[r2SCAN] w-aluminium nitride, substitutional germanium on the aluminum site complexed with substitutional silicon on the aluminum site, charge state -2: atoms-in-molecules (AIM) charge of one aluminum atom 3.9 Å from the defect's center = 2.40 e, atoms-in-molecules (AIM) charge of one nitrogen atom 4.0 Å from the defect's center = -2.38 e, 2-atom average of the Al net atomic charge (Bader) at 4.2 Å from the defect center = 2.41 e, 2-atom average of the Al net atomic charge (Bader) at 4.4 Å from the defect center = 2.41 e, atoms-in-molecules (AIM) charge of one aluminum atom 4.6 Å from the defect's center = 2.41 e, atoms-in-molecules (AIM) charge of one nitrogen atom 5.7 Å from the defect's center = -2.41 e
[r2SCAN molecular dynamics] clean Ru(0001), one impact of a neutral 25 eV Kr atom, perpendicular impact on a slab at 0 K, lateral offsets of 0.77 Å from an uppermost Ru and 1.30 Å from Ru lying 2.0 Å below the top, depth positive below the highest host atom (remark: one trajectory, not a mean): distance from the projectile to the nearest atom at 53.8 fs = 2.15 angstrom, distance from the projectile to the nearest atom at 78 fs = 2.33 angstrom, distance from the projectile to the nearest atom at 97.4 fs = 2.76 angstrom, distance from the projectile to the nearest atom at 117.1 fs = 3.19 angstrom, distance from the projectile to the nearest atom at 155.4 fs = 4.07 angstrom, distance from the projectile to the nearest atom at 174.5 fs = 4.60 angstrom
[harmonic transition-state theory on rev-vdW-DF2] dissociation of adsorbed CH₃CH into adsorbed CH₃C and H on the Hf/N-terminated HfN(100) surface (remark: this method missed its lab check on barriers): base-10 logarithm of the forward reaction rate constant in s⁻¹ at 200 °C = -0.3, base-10 logarithm of the forward reaction rate constant in s⁻¹ at 300 °C = 2.0, base-10 logarithm of the forward reaction rate constant in s⁻¹ at 400 °C = 3.5, 300 °C reverse rate constant per site at unit coverages, log10(k/s⁻¹) = 5.8
[HSE06] cubic strontium titanium trioxide, substitutional beryllium on the titanium site (remark: a further charge may be stable): highest stable charge state = 2 e, lowest stable defect charge state = -2 e
[rev-vdW-DF2] Si adatom on Rh(211) precovered with 4.5 Si atoms per nm², supercell area of 1.78 nm²: shortest interfacial Si–Rh bond, adsorbate Si to surface Rh = 2.43 angstrom, shortest bond from adsorbate Si to surface Si = 2.69 angstrom
[HSE06 ΔSCF on r2SCAN+rVV10 geometries] amorphous Ta2O5 with 4.7 OH per nm², O atom (in C2H6AlO; bonded to H and Al) of the adsorbed product of the step O-AlEt2* + H2O → O-AlEt(OH)* + C2H6 (earlier: AlEt3 monomer binds at O-H and loses Et as C2H6), coverage 0.79 per nm² (remark: not checked against measurements; one small patch, and a learned potential made the glass; the surface is metastable, as it has a lower form; the product may have lower forms): XPS chemical shift of O 1s vs. O bonded to 2 H in H₂O(g) = -4.81 eV
[r2SCAN+rVV10] α-quartz SiO₂(101̄0) surface with 7.6 vicinal Si-OH groups per nm², etch step (*O)2SiF2 + HF(g) + NH3(g) → (*O)SiF3 + *OH + NH3(g) (HF breaking the Si-O back bond, with NH3 as the proton's relay; once the site has reacted with 1 HF), cell area 1.31 nm² (remark: not checked against measurements; a proton is already shared or passed in the adsorbed state): E_coads (both molecules before reaction, negative when bound) = -1.79 eV
[PBE0-D3(BJ)/SMD//B3LYP-D4 with no outer waters] aqueous conversion of [Hg(C2HO4)(H2O)5]⁺ (octahedral, singlet, ligand bound by 1 carboxyl O, protonated at carboxyl O) to [Hg(C2HO4)(H2O)3]⁺ (trigonal bipyramidal, singlet, ligand bound by 2 carboxyl O, protonated at carboxyl O), balanced by liquid water; ligand, in any protonation state: oxalate (remark: not checked against measurements): ΔG° at 25 °C = -1.7 kJ/mol
[r2SCAN+rVV10] boron nitride (No. 194), layered hexagonal phase, uniaxial tensile stress along [101̄0], transverse stresses relaxed: ρv² of the slowest elastic wave at 15% elongation = 7.3 GPa
[r2SCAN on r2SCAN+rVV10 geometries] amorphous HfO2 with 6.7 OH per nm², Ta atom (bonded to 5 F, and to 2 O of the surface) of intact adsorbed TaF5, coverage 0.84 per nm² (remark: one small patch, and a learned potential made the glass; less sure, as electrons probably drifted into a level that the hole pulls down): Ta Bader charge (core-hole state, incl. hole charge) = 3.05 e, screening electrons gained by the adsorbate with the core hole (Bader count, which overstates charge transfer) = 0.48
[PBEsol] monoclinic P21/c Hf₀.₅Zr₀.₅O₂ co-doped with Mg (3.12%) and Ta (6.25%) on the cation sublattice, zero external stress, random alloy modelled by one Zr₁₅Hf₁₄Ta₂MgO₆₄ SQS: ⟨ε^S⟩, static relative permittivity = 19.9, lowest principal static κ at fixed strain = 16.2, second-largest principal static permittivity at constant strain = 20.6, maximum principal static dielectric constant, strain-clamped = 22.7
[PBEsol] copper solute at the Σ3[11̄0](112) symmetrical tilt grain boundary in body-centered cubic tantalum, one solute per 0.80 nm² of boundary area (remark: the same calculation in r2SCAN missed its lab check): energy change on moving the solute from a substitutional site in bulk Ta to the most stable segregation site = -0.06 eV